DFT results

[transition-state theory on HSE06-D3(BJ)//r²SCAN+rVV10] amorphous SiO2 with 4.1 OH per 100 Å² of surface, WCl5 adsorbed on a full inhibitor layer of bis(dimethylamino)dimethylsilane (bound by SiMe2(NMe2)2 + H* → SiC4H12N* + C2H7N; 2.1 per nm²), 10 Pa gas pressure, 1.45 nm² cell (remark: not checked against measurements; one patch of a glass that a learned potential made; the slab has a lower form; with estimated vibrations): log10 θeq of the intact molecule at 400 °C, neglecting reactions = -5.7